DFT results

At the r²SCAN level, intermetallic NaCoIn5 (P4/mmm, #123) shows a largest atomic moment of 0.76 μB, a magnetisation of 0.04 T, a size of the spin polarisation at Fermi level of 2 % and a lead of parallel spins over the best other order of 8 meV per magnetic atom.
At the r²SCAN+U level, FeTaV2O8 (iron tantalum vanadium oxide) (P1, #1) shows a largest atomic moment of 3.97 μB, a magnetisation of 0.00 T and a lead of parallel spins over the best other order of -39 meV per magnetic atom.
At the r²SCAN+rVV10 level, NiBO3 (Pmma, #51) shows a largest atomic moment of 0.81 μB, a magnetisation of 0.00 T and a lead of parallel spins over the best other order of -3 meV per magnetic atom.
At the HSE06+D3 level, VO (vanadium oxide) (P63/mmc, #194) shows a largest atomic moment of 2.05 μB and a magnetisation of 0.00 T.
At the r²SCAN+U level, Ba3NiO5 (barium nickel oxide) (I4/mcm, #140) shows a largest atomic moment of 1.92 μB, a magnetisation of 0.30 T and a size of the spin polarisation at Fermi level of 100 %.
According to r²SCAN, Mg7Co3O9 (magnesium cobalt oxide) (P4/mmm, #123) (remark: the magnetic order is undecided) has a largest atomic moment of 2.33 μB, a magnetisation of 0.45 T, a size of the spin polarisation at Fermi level of 100 % and a lead of parallel spins over the best other order of 0.0 meV per magnetic atom.
At the r²SCAN+rVV10 level, Cu3Ni2S12 (copper nickel sulfide) (P2/m, #10) (remark: the magnetic order is undecided) shows a largest atomic moment of 0.93 μB, a magnetisation of 0.07 T, a size of the spin polarisation at Fermi level of 21 % and a lead of parallel spins over the best other order of 1 meV per magnetic atom.
According to r²SCAN+U, Na3Cr5O8 (sodium chromium oxide) (R-3m, #166) (remark: the magnetic order is undecided) has a largest atomic moment of 2.98 μB, a magnetisation of 0.00 T and a size of the spin polarisation at Fermi level of 0.0 %.
At the r²SCAN level, MnCrO3 (Im-3) shows a largest atomic moment of 4.54 μB, a magnetisation of 1.08 T, a size of the spin polarisation at Fermi level of 100 % and a lead of parallel spins over the best other order of -14 meV per magnetic atom.
According to r²SCAN, Li2AuF6 (lithium gold fluoride) (C2/m, #12) has a largest atomic moment of 0.41 μB, a magnetisation of 0.00 T and a lead of parallel spins over the best other order of -13 meV per magnetic atom.
According to r²SCAN+rVV10, La3PI2 (P3m1, #156) has a largest atomic moment of 0.26 μB, a magnetisation of 0.00 T, a size of the spin polarisation at Fermi level of 0.0 % and a lead of parallel spins over the best other order of -18 meV per magnetic atom.
At the r²SCAN+rVV10 level, CsCuCl3 (P4/m) shows a largest atomic moment of 0.55 μB, a magnetisation of 0.00 T and a lead of parallel spins over the best other order of -8.9 meV per magnetic atom. In the lab, CsCuCl3 (hexagonal, P6122) shows an ordered moment of 0.58 μB (for Cu, 4.2 K).
At the r²SCAN+U level, Sr4Sn3VO12 (P21/m) (remark: the magnetic order is undecided) shows a largest atomic moment of 0.81 μB, a magnetisation of 0.05 T and a lead of parallel spins over the best other order of 0.0 meV per magnetic atom.
According to r²SCAN+rVV10, WCoB (P-62m) has a largest atomic moment of 0.84 μB, a magnetisation of 0.00 T, a size of the spin polarisation at Fermi level of 0.0 % and a lead of parallel spins over the best other order of -9 meV per magnetic atom.
According to PBE+U, NiMn4Fe3O8 (nickel manganese iron oxide) (R-3, #148) has a largest atomic moment of 4.27 μB, a magnetisation of 0.00 T and a lead of parallel spins over the best other order of -57 meV per magnetic atom.
At the r²SCAN+U level, La2CoRuO6 (lanthanum cobalt ruthenium oxide) (R-3, #148) (remark: the magnetic order is undecided) shows a largest atomic moment of 2.56 μB and a magnetisation of 0.00 T.